First-principles data

A neutral Au monovacancy (VAu) (site 2 of 4) in Ba₂Au₅Ge₃ in P-4m2, No. 115 (30-atom simulation cell) was studied in DFT-PBEsol, where its density of states within about 0.4 eV of the Fermi level equals 0.365 states/eV per atom. CaAg₆Al₆ in C2/m, No. 12 was studied in DFT-HSE06, where its density of states within about 0.4 eV of the Fermi level equals 0.241 states/eV per atom. Within DFT-HSE06, Mo2RuAl5 in P4/mmm is found to have a density of states within about 0.4 eV of the Fermi level of 0.471 states/eV per atom. Within DFT-HSE06, a neutral native In interstitial (Inᵢ) in Au₂AgIn₂ in Pmmn, No. 59 (30-atom simulation cell) is found to have a density of states within about 0.4 eV of the Fermi level of 0.281 states/eV per atom.